According to DFT (r2SCAN), an O atom (bonded to 1 In, 1 Ga and 1 Zn at 1.84 to 2.08 Å) in amorphous InGaZnO4 of low density (5.24 g/cm³) (defect-free, quenched sample 8) (remark: such values missed their lab check; a learned potential made the glass) has a ¹⁷O QCC (C_Q) of 5.29 MHz and an asymmetry parameter η of the electric field gradient tensor of 0.23.